Simulation summary

[r²SCAN] AgAlTe₂ (I4̄2d), point defect Ru(Al), on 1 of 10 sublattice sites: unit-cell parameter a = 6.351 angstrom, c-axis lattice parameter = 12.12 angstrom, mean dopant–neighbour distance over the 4 closest atoms = 2.569 angstrom, lattice volume change on a per-atom basis = -0.532 %
[HSE] α-Na₂Cr₂O₇, point defect S(O) (site 1 of 7), on 1 of 28 sublattice sites: unit-cell parameter a = 7.332 angstrom, cell length b = 6.989 angstrom, c-axis lattice parameter = 7.582 angstrom, avg. dopant–NN distance = 2.038 angstrom, lattice volume change on a per-atom basis = 5.118 %